{"compound": "InAsS₃", "system": "neutral sulfur vacancy (VS) (next to 1 As and 2 In) in a sheet, 20 atoms per supercell", "method": "PBEsol", "remark": "doubtful", "CBM depth below vacuum [eV]": 4.63}